DFT results

sp²-bonded a-BN, reaction B-N + NH3 → B-NH2 + H-N of one molecule with one B-N bond, one site selected for a low-lying transition state and product, d(B–N) = 1.51 Å, ∠B–N–B = 105° and 135° involving this bond, attacked B with 3 N neighbors, leaving N with 3 B by transition-state theory on r2SCAN+rVV10 (remark: not checked against measurements; the glass is a bond-switching model; may be several orders of magnitude too high; the highest of 2 saddles; no tunnelling or back reaction) → log10 of the reaction rate per bond in s⁻¹ at 25 °C, in equilibrium with the gas at 1 bar 4.2
a-InGaZnO4 functionalized with OH at 6.9 groups/nm², Al atom (in AlClHO; bonded to O and Cl, and to 2 O of the surface) of the adsorbed product of the step O-AlCl2* + H2O → O-AlCl(OH)* + HCl (earlier: AlCl3 monomer binds at O-H and loses Cl as HCl), adsorption density 0.86 nm⁻² by HSE06 ΔSCF on r2SCAN+rVV10 geometries (remark: its lab check passed, but had no case like this; one small patch, and a learned potential made the glass; the surface is metastable, as it has a lower form; its calibration, in a metal, may not carry over; the product may have lower forms) → Al 2p3/2 XPS binding energy referred to the vacuum level of the surface before adsorption and calibrated to a single measured peak 78.54 eV
a-InGaZnO (In:Ga:Zn = 2:2:1), O atom (bonded to 3 In and 1 Zn; 3.46 Å from the defect) at interstitial H (charge -1; as a hydroxyl; nearest metals Zn at 2.6 Å, In at 2.7 Å, In at 2.8 Å, In at 3.0 Å and Ga at 3.2 Å) by HSE06 on r2SCAN geometries (remark: such values missed their lab check; a learned potential made the glass; metals trap two of the electrons, and in HSE06 such forms are almost never as stable as charge +1; includes a lasting rearrangement of the glass) → ¹⁷O quadrupole coupling C_Q (eQV_zz/h) -3.85 MHz
α-cristobalite SiO2(101) with 4.9 single silanols per nm², Hf atom (in AlCl3HHfO2; bonded to O and 3 Cl, and to O of the surface) of the adsorbed product of the step Al-O-H* + HfCl4 → Al-O-HfCl3* + HCl (earlier: AlMe3 monomer binds at O-H and loses Me as CH4, then H2O replaces the grafted group's Me with OH, releasing CH4 (twice)), coverage 0.61 per nm² by PBEsol ΔSCF on r2SCAN+rVV10 geometries (remark: its lab check passed, but had no case like this; its calibration, in a metal, may not carry over; the product may have lower forms; less sure for a transition metal in a compound) → Hf 4f7/2 XPS binding energy referred to the vacuum level of the surface before adsorption and calibrated to a single measured peak 22.50 eV
calcium and niobium co-doped tetragonal-phase HfO2 (P42/nmc), at 3.12% and 6.25% of cation sites, respectively, cell and ions relaxed to zero stress, single Hf29Nb2CaO64 SQS cell by DFT-LDA (remark: not checked against measurements; the tetragonal cell is distorted, and is tetragonal only on average) → shortest pseudocubic lattice parameter 5.029 angstrom, intermediate axis length of the pseudocubic unit cell 5.037 angstrom, pseudocubic long-axis length 5.082 angstrom
N(CH3)3 adsorbed on Mo(110) by rev-vdW-DF2 (remark: this method missed its lab check on binding energies) → ΔG_ads (harmonic approximation, 200 °C, 10 Pa) 0.08 eV, ΔG_ads (harmonic approximation, 300 °C, 10 Pa) 0.33 eV, ΔG_ads (harmonic approximation, 400 °C, 10 Pa) 0.57 eV
Si2Cl6 adsorbed on hydroxylated monoclinic ZrO2(-111), with 4.5 bridging OH per nm², coverage 0.75 per nm², intact by r2SCAN+rVV10 (remark: partly dissociated, with a bond stretched by over 18%; a bond of the surface opens) → E_def(surface) 2.49 eV, deformation energy of the adsorbate 3.99 eV, adsorbate-slab interaction energy, excluding deformation energies -9.01 eV, nonlocal dispersion contribution to the adsorption energy -0.66 eV
cubic diamond (carbon), (H(i)–S(C)) defect complex, charge +1, atom: S with 1 H at 1.28 Å and 4 C at 1.71 to 1.80 Å, part of the defect by PBEsol ΔSCF on r2SCAN geometries (remark: such values missed their lab check, which had only other elements) → S 2p core-level binding energy shift relative to substitutional S on the C site in charge state +2 -2.49 eV
gaseous triethoxoaluminium (Al(OEt)3), O atom (bonded to C and Al; one of 3 alike), isolated molecule by RPBE ΔSCF on r2SCAN+rVV10 geometries (remark: its lab check passed, but lacked some of these elements) → O 1s XPS binding energy on the vacuum scale with single-line experimental calibration 537.10 eV, XPS chemical shift of O 1s vs. O bonded to 2 H in H2O(g) -2.80 eV
IrF3* -> IrF2* + F* on IrSi(011) with Si termination, in the b < a < c setting by RPBE//rev-vdW-DF2 (remark: further bonds break past the saddle) → intrinsic activation energy of the surface step, from the adsorbed reactant 0.10 eV
Co–Zn pair (neutral atoms, isolated), lowest-lying state found, unrestricted orbitals by scalar-relativistic r2SCAN → twice the total spin projection (2S_z) at 0.25 Å 3, twice the total spin projection (2S_z) at 0.3 Å 1, twice the total spin projection (2S_z) at 0.35 Å 1, twice the total spin projection (2S_z) at 0.4 Å 1, twice the total spin projection (2S_z) at 0.45 Å 1, twice the total spin projection (2S_z) at 0.5 Å 1
the gas-phase dissociative ionization e⁻ + EtCpH → C5H5 (SMILES [C]1=CC=CC1) + C2H5⁺ + 2 e⁻, parent molecule: 1-ethylcyclopentadiene by CCSD(T)//ωB97X-D3(BJ) → reaction threshold energy from thermochemistry at 0 K 12.62 eV
4H-carborundum, Ge(C), 4H phase, C h site, +1 charge state with 1 unpaired electron, 1×10²⁰ defects per cm³, without scattering by free carriers, at 300 K in the relaxation time approximation by PBEsol (partly with r2SCAN force constants) + T-matrix and Boltzmann transport (remark: the same calculation in r2SCAN missed its lab check on dopants that give free carriers; the defect's scattering is probably a little low; leaves out scattering by the defect's spin or reorientation; rough, as its electronic state depends on the k-points; sensitive to a small gap between the defect's levels) → vibrational frequency below which modes carry 50% of the phonon heat flux 2.3 THz, Λph at 50% cumulative κph 1500 nm
Fd-3m Si with [Sb_Si] = 1.5×10²¹ cm⁻³ (3.12% of lattice sites), periodic neutral impurities, r2SCAN lattice of the undoped host, spin-orbit coupling neglected by HSE06 on r2SCAN geometries (remark: not checked against measurements) → penetration of the Fermi level into the conduction band of the impurity-free host with as many electrons in a uniform positive background 0.363 eV
Si dangling bond with two Si and one O back bonds near the interface of Si(001) with a HfO2/SiO2 stack, 0.6 Å into the Si from interface 1, the upper (001) face of Si against SiO2, total charge 0, reaction: Si-H + H2O → Si-OH + H2 by HSE (remark: one path at one site in one model; the molecule starts bonded to another atom; the products have a lower arrangement; not checked against measurements) → reaction energy (negative = exothermic) 1.85 eV
a-InGaZnO (In:Ga:Zn = 5:1:6), O atom (bonded to 2 In and 2 Zn; 3.94 Å from the defect) at interstitial H (charge +1; as a hydroxyl; nearest metals Zn at 2.6 Å, Zn at 2.6 Å, In at 2.6 Å, Zn at 2.8 Å and Zn at 2.8 Å) by LAK on r2SCAN geometries (remark: such values missed their lab check; a learned potential made the glass; includes a lasting rearrangement of the glass) → ¹⁷O quadrupole coupling C_Q (eQV_zz/h) -1.87 MHz
cassiterite (stannic oxide), Zn(Sn), most favourable atomic arrangement for each defect charge by HSE (remark: not checked against measurements) → defect relaxation volume in charge state -2 at EF = E_VBM 2.9 Å³, relaxation volume ΔV_rel of the -2 charge state, Fermi energy at the conduction band edge -14.7 Å³, dΔE_f/dε for (001) in-plane biaxial strain (positive in tension), q = -2, εF = 0 at the VBM -63 meV/%, rate of change of formation energy with axial tensile strain, stress applied along [100] only, charge -2, electron chemical potential at the valence band maximum -13 meV/%
unsupported 2-cation-layer (111) slab cleaved from ferroelectric o-Hf0.5Zr0.5O2 (Pca21), spontaneous polarization along c, Hf and Zr on alternating atomic planes, 1 F⁻ per 45 Å² added at the positive surface with an equal number of O exchanged for F at the negative one by HSE06 on r2SCAN+rVV10 geometries (remark: this method missed its lab check; the k-mesh can miss a band edge) → ionisation energy I from bulk Ev at the surface with positive bound charge 8.57 eV, ionisation energy from the bulk band edge (polarisation's negative face) 7.98 eV
vapor-phase conversion of WOCl4 and AlH(CH3)2 into WH(O)Cl3 and Al(CH3)2Cl by exchange of ligands by transition-state theory with Eckart tunneling on PBE0-D3(BJ)//ωB97X-D3(BJ) (remark: not checked against measurements; in ωB97M-V at 300 °C it's limited by collisions, so only an upper bound; one step's saddle wasn't found in DFT; overstated, as the saddle lies below the reactants) → log10 of the high-pressure-limit rate constant (cm³ molecule⁻¹ s⁻¹) at 100 °C -9.5, log10 of the high-pressure-limit rate constant (cm³ molecule⁻¹ s⁻¹) at 200 °C -9.5, log10 of the high-pressure-limit rate constant (cm³ molecule⁻¹ s⁻¹) at 300 °C -9.4, log10 of the high-pressure-limit rate constant (cm³ molecule⁻¹ s⁻¹) at 400 °C -9.4
a-InGaZnO (In:Ga:Zn = 3:1:1), O atom (bonded to 2 In and 1 Ga; 2.76 Å from the defect) at an O vacancy holding two H (charge 0; as two H on metals; the missing O was bonded to 3 In and 1 Ga; nearest metals Ga at 1.8 Å, In at 2.3 Å, In at 2.7 Å, In at 2.7 Å and In at 3.4 Å) by r²SCAN (remark: such values missed their lab check; a learned potential made the glass) → ¹⁷O quadrupole coupling C_Q (eQV_zz/h) 6.68 MHz, asymmetry ηQ of the quadrupole coupling tensor 0.47
Ta_1 on Al(111) by r2SCAN+rVV10 → shortest distance to an Al atom at the most stable adsorption site 2.52 angstrom, adatom height at the lowest-energy site, relative to the outermost atom of the clean surface 1.78 angstrom, absolute Hirshfeld spin moment of the adatom at its most stable site 0.94 μB
the reaction RhCl* → Rh* + Cl* on Rh(211) by harmonic transition-state theory on optB88-vdW//rev-vdW-DF2 (remark: the same calculation in rev-vdW-DF2 missed its lab check on barriers) → log10(kf/s⁻¹) at 200 °C 10.8, log10(kf/s⁻¹) at 300 °C 11.1, log10(kf/s⁻¹) at 400 °C 11.4, log10 kb (s⁻¹ per site, unit coverages) at 300 °C 10.4
Na–Tl pair (neutral atoms, isolated), lowest-lying state found, measured from the free-atom dissociation limit by scalar-relativistic Hartree-Fock (remark: not checked against measurements; lacks spin-orbit coupling, which matters here) → V(r = 1.5 Å) 16.17 eV, V(r = 1.6 Å) 11.42 eV, V(r = 1.8 Å) 5.959 eV, V(r = 2 Å) 3.209 eV, V(r = 2.2 Å) 1.639 eV, V(r = 2.4 Å) 0.766 eV
gas-phase dissociative electron attachment e⁻ + InMe3(PMe3) → InMe2(PMe3)⁻ + CH3 by B2GP-PLYP-D3(BJ)//ωB97X-D3(BJ) (remark: not checked against measurements) → reaction threshold energy from thermochemistry at 0 K 1.96 eV
OH/NH-terminated β-Si3N4(0001) (6.0 OH/nm², 6.0 NH/nm²), etch step (*N)2(*NH)SiF + HF(g) + HF(g) → (*N)(*NH)SiF2 + *NH + HF(g) (HF breaking the Si-N back bond (to *N), with a second HF as the proton's relay), 1.50 nm² surface cell by RPBE//r2SCAN+rVV10 (remark: not checked against measurements; a better way to the gas may need less; the surface is metastable, as it has a lower form) → energy required to desorb the volatile reaction product 0.04 eV
bare W(110) surface, ordered monolayer of the sulfonic acid C8H18O3S (R-SO3H → RSO3* + ½ H2, R = octyl), 4.72 × 10¹⁴ molecules/cm², 1 per cell by r2SCAN+rVV10 on rev-vdW-DF2 geometries (remark: not checked against measurements) → reaction energy per molecule relative to the uncoated surface and gas-phase molecules (negative = favorable) -3.36 eV, work function of the surface without the monolayer 5.02 eV
gas-phase reaction SbH2(iPr) → SbH3 + propene by ωB97M-V//PBE0-D3(BJ) (remark: not checked against measurements) → ΔH_rxn at 298 K 87.9 kJ mol⁻¹, reaction Gibbs free energy at 298 K and 1 bar 44 kJ mol⁻¹, reaction Gibbs free energy at 500 K and 1 bar 13 kJ mol⁻¹, reaction Gibbs free energy at 700 K and 1 bar -16 kJ mol⁻¹
bixbyite In2O3 (space group Ia-3), C on O's site next to interstitial H, charge -1, atom: O with 4 In at 2.09 to 2.36 Å, 2.8 Å from the defect by HSE06 ΔSCF on r2SCAN geometries (remark: such values missed their lab check) → O 1s binding energy shift with respect to the pristine bulk -0.82 eV
monoclinic (P21/c) HfO2 with Sn on 6.25% of the cation sites and uncompensated vacancies on 3.12% of the O sites, stress-free, one quasi-random Hf30Sn2O62 cell by GGA-PBEsol (remark: not checked against measurements) → average low-frequency dielectric constant at constant strain 19.5, average high-frequency dielectric constant ε∞ 5.19, lowest principal static dielectric constant at constant strain 16.5, middle eigenvalue of the static dielectric tensor at fixed strain 20.2, greatest principal value of the static relative permittivity tensor at zero strain change 21.7
the fcc Rh(111) / 4 atomic planes of rock-salt HfN(001) / fcc Rh(111) junction, listed from the bottom up, matched at 5:3:5 surface cells, strained by up to 1.9%, each crystal's close-packed rows turned from the last one's by 14° then 14°, the two leads twinned by RPBE (remark: the same calculation in r2SCAN missed its lab check; an idealized interface) → thermodynamic work of adhesion, upper rhodium on HfN 2.42 J/m^2
SiCl2F2/Mo5Si3(110) (Si-terminated) by r2SCAN+rVV10//rev-vdW-DF2 (remark: the same calculation in rev-vdW-DF2 missed its lab check on binding energies) → ΔG_ads (harmonic approximation, 200 °C, 10 Pa) 0.83 eV, ΔG_ads (harmonic approximation, 300 °C, 10 Pa) 1.07 eV, ΔG_ads (harmonic approximation, 400 °C, 10 Pa) 1.30 eV
gaseous SnF(dmamp), name: (1-dimethylamino-2-methyl-2-propoxo)fluorotin by PBE0-D3(BJ)//ωB97X-D3(BJ) (remark: not checked against measurements) → ionization energy without geometry relaxation 8.49 eV, ionization energy (adiabatic) 8.11 eV, EA (adiabatic, to the rearranged anion) 0.23 eV, vertical detachment energy of the isomerized anion 1.17 eV